| Compound | Space group | Case | Method | Result |
|---|---|---|---|---|
| Si2CGe | R3m | (11-20) surface, 6.7 Å film | LDA | vacuum work function 4.6 eV |
| Pb<sub>4</sub>TeSe<sub>3</sub> | Pm-3m | - | PBEsol | a-axis lattice constant 6.201 Å |